Compound  Symmetry  Method  Largest atomic moment [μB]  Magnetisation [T]  Lead of parallel spins over the best other order [meV per magnetic atom]
BiFe$_3$O$_6$  Pc  r2SCAN+U  3.92  0.00  -219